cubic NiCu (Pm-3m) | AM05 | magnetization M 0.11 μB per atom
orthorhombic FeGa (Cmcm) | PBEsol+SOC (remark: not the ground state) | magnetization M 0.95 μB per atom